RbNa2SbSeS3 in Cm | DD-PBE0 | calculated smallest direct gap 4.010 eV
SO2 in P1, under 1 GPa pressure | HSE06+D3 | calculated smallest direct gap 4.774 eV